We ran optB86b-vdW on r2SCAN geometries on Ni diffusion by exchange with a vacancy in ZrC [Fm3̄m, cubic] (replacing carbon, with a carbon-site vacancy as its partner) (remark: not checked against measurements) and found that its solute-vacancy binding energy (positive if they attract) is 0.16 eV. We ran transition-state theory on PBEsol with r2SCAN+rVV10's prefactor on a single Zr adatom on clean GaN(101̄0) (remark: the same calculation in r2SCAN+rVV10 missed its lab check on barriers; the adatom is metastable, as it's lower once it enters or rearranges the surface; assumes that the spin changes freely along the path) and found that its rate per path of hopping in the easiest direction (25 °C) is 1.7e-16 s⁻¹, its rate per path of hopping in the easiest direction (100 °C) is 1e-10 s⁻¹, its rate per path of hopping in the easiest direction (250 °C) is 0.00040 s⁻¹ and its rate per path of hopping in the easiest direction (400 °C) is 1.8 s⁻¹. We ran LAK on r2SCAN geometries on an O atom (bonded to 3 In and 1 Zn; 3.25 Å from the defect) at an O vacancy with one H 3.9 Å away (charge -1; as H on metal; the missing O was bonded to 2 In and 1 Zn; the metals nearest to the vacant site are Ga at 1.1 Å, Zn at 1.8 Å, Zn at 2.0 Å, In at 3.3 Å and Zn at 3.4 Å) in amorphous multicomponent oxide with In, Ga and Zn cations in a mole ratio of 3:1:1 (remark: such values missed their lab check; a learned potential made the glass; it may ionize in a larger cell; metals trap two of the electrons, and in HSE06 such forms are almost never as stable as charge +1; the sign means little, as η is near 1) and found that its quadrupole coupling C_Q of ¹⁷O is -1.18 MHz. When an O atom (neighbours Ga at 1.84 Å (which has 3 O), Ga at 1.88 Å (4 O), Zn at 2.05 Å (4 O); 2.51 Å from the defect) at an O vacancy (charge +1; the missing O was bonded to 1 Ga and 3 Zn; nearest metals Ga at 1.7 Å, Zn at 2.0 Å, Zn at 2.6 Å, Zn at 2.8 Å and Ga at 3.2 Å) in a-GaZnO (Ga:Zn = 1:5) is calculated with HSE06 on r2SCAN geometries (remark: a learned potential made the glass; this form is never the stable one in HSE06), the net s spin on the atom (in its PAW sphere) is 0.005 electrons and the net p spin on the atom (in its PAW sphere) is 0.084 electrons.